cleavage of the ReO2–H bond in gas-phase ReO2H by r²SCAN-D4//ωB97X-D3(BJ) (remark: not checked against measurements; a ground state's spin is unsure) → bond dissociation energy (BDE) at 0 K 3.29 eV
reaction Mo(PF3)4(g) → Mo(PF3)3(g) + PF3(g) by PBE0-D3(BJ)//ωB97X-D3(BJ) (remark: not checked against measurements) → bond dissociation energy (BDE) at 0 K 1.58 eV
cleavage of the TaF3–Cl bond in gas-phase TaF3Cl by r²SCAN-D4//ωB97X-D3(BJ) (remark: not checked against measurements) → bond dissociation energy (BDE) at 0 K 4.43 eV
gas-phase dissociation SiF2(OtBu) → SiF2 + OtBu by PBE0-D3(BJ)//ωB97X-D3(BJ) (remark: not checked against measurements) → bond dissociation energy (BDE) at 0 K 2.96 eV
cleavage of the ReO3–H bond in gas-phase ReO3H by r²SCAN-D4//ωB97X-D3(BJ) (remark: not checked against measurements) → bond dissociation energy (BDE) at 0 K 3.45 eV
gas-phase dissociation SiPhF2 → SiPhF + F by B2GP-PLYP-D3(BJ)//ωB97X-D3(BJ) (remark: not checked against measurements) → bond dissociation energy (BDE) at 0 K 5.05 eV
the gas-phase dissociation ZrCl(OMe)2 → ZrCl(OMe) + OCH3 by r²SCAN-D4//ωB97X-D3(BJ) (remark: not checked against measurements; a ground state's spin is unsure) → bond dissociation energy (BDE) at 0 K 5.02 eV
cleavage of the TaHCl–Cl bond in gas-phase TaHCl2 by r²SCAN-D4//ωB97X-D3(BJ) (remark: not checked against measurements; a ground state's spin is unsure) → bond dissociation energy (BDE) at 0 K 5.33 eV
gas-phase dissociation MoPhCl5 → MoCl5 + Ph by ωB97M-V//ωB97X-D3(BJ) (remark: not checked against measurements) → bond dissociation energy (BDE) at 0 K 0.62 eV
the gas-phase dissociation SnCl(NH2)3 → SnCl(NH2)2 + NH2 by r²SCAN-D4//ωB97X-D3(BJ) (remark: not checked against measurements) → bond dissociation energy (BDE) at 0 K 2.77 eV
the gas-phase dissociation MoO(NH2)2 → MoO(NH2) + NH2 by r²SCAN-D4//ωB97X-D3(BJ) (remark: not checked against measurements; a ground state's spin is unsure) → bond dissociation energy (BDE) at 0 K 3.41 eV
gas-phase dissociation SiMe2(OEt)2 → SiMe(OEt)2 + CH3 by PBE0-D3(BJ)//ωB97X-D3(BJ) (remark: not checked against measurements) → bond dissociation energy (BDE) at 0 K 3.90 eV